DFT results

crystal; space group; system; theory; remark; result
MgO; Fm-3m; N on O's site, net spin 1 μB at charge 0 and 0 μB at charge -1; HISS; such values missed their lab check; "effective phonon energy (charge 0, along the 0/-1 configuration coordinate) 64 meV; relaxation energy (charge -1, from the geometry of charge 0) 1.40 eV; Huang Rhys factor (charge -1, from the geometry of charge 0) 19; effective phonon energy (charge -1, along the 0/-1 configuration coordinate) 67 meV; emission width at 0 K (electron capture at charge 0) 0.75 eV"
wurtzite GaN; P63mc; Ge on Ga's site next to Li on Ga's site, net spin 2 μB at charge +1 and 1 μB at charge 0; HSE; such values missed their lab check; "effective phonon energy (charge +1, along the +1/0 configuration coordinate) 34 meV; relaxation energy (charge 0, from the geometry of charge +1) 0.66 eV; Huang Rhys factor (charge 0, from the geometry of charge +1) 13; effective phonon energy (charge 0, along the +1/0 configuration coordinate) 44 meV"
bixbyite In2O3; Ia-3; N on O's site, net spin 0 μB at charge +5 and 1 μB at charge +4; r²SCAN; "it has rearranged away from the named sites; an unsure charge correction; one charge would lose its carrier to a band; the same atoms are lower as another defect; such values missed their lab check"; "effective phonon energy (charge +5, along the +5/+4 configuration coordinate) 23 meV; relaxation energy (charge +4, from the geometry of charge +5) 1.23 eV; Huang Rhys factor (charge +4, from the geometry of charge +5) 41; effective phonon energy (charge +4, along the +5/+4 configuration coordinate) 27 meV; emission width at 0 K (electron capture at charge +5) 0.42 eV"
wurtzite zinc(II) oxide; -; Cu_Zn defect, total magnetic moment 2 μB for q = +1 and 1 μB for q = 0; DD-r2SCAN; such values missed their lab check; "effective phonon energy (charge +1, along the +1/0 configuration coordinate) 38 meV; relaxation energy (charge 0, from the geometry of charge +1) 0.83 eV; Huang Rhys factor (charge 0, from the geometry of charge +1) 19; effective phonon energy (charge 0, along the +1/0 configuration coordinate) 39 meV; emission width at 0 K (electron capture at charge +1) 0.47 eV"